Formula & Case & Functional & Remark & O 1s BE (vs. E$_{vac}$ of the adsorbate-free surface, one-point calibration to experiment) [eV] & E$_B$(O 1s) − E$_B$(substrate O 1s) [eV] & Final-state (screening) contribution to the O 1s binding energy shift from the substrate line [eV] \\
\hline
amorphous SiO2 with 4.1 Si-CH3 per nm² & O atom (in O4Ru; bonded to Ru; one of 2 alike) of reacted RuO4 (turned into CH3O4Ru (with CH3 from the slab, on Si)), coverage 0.69 per nm² & r2SCAN ΔSCF on r2SCAN+rVV10 geometries & its lab check passed, but had no case like this; one small patch, and a learned potential made the glass; other products may be lower; less sure, as electrons probably drifted into a level that the hole pulls down & 537.00 & -0.33 & -1.64 \\